Calculations on ordered MgGe0.5Si0.5O3 (space group Cc) (uniaxial strain ε = +2.4% along [010]) with r2SCAN yield a longest distance from Si to its first shell of neighbours of 1.661 Å and a mean transverse strain of -0.647 %.
Calculations on NbScSi2 (space group Pmn21) (biaxial ε∥ = -1.2%, (010) plane) with PBEsol yield a longest distance from Si to its first shell of neighbours of 2.937 Å and a strain normal to the (010) plane of 1.049 %.
With PBEsol, we obtain for Sn4SiGe3 (space group Cm) (+1.5% biaxial strain in the (001) plane) a longest distance from Si to its first shell of neighbours of 2.630 Å and a strain normal to the (001) plane of -1.155 %.
With r2SCAN, we obtain for Pd3Pt4CoSi8 (space group Pm) (uniaxial strain ε = +1.2% along [100]) a longest distance from Si to its first shell of neighbours of 2.822 Å and a mean transverse strain of -0.400 %.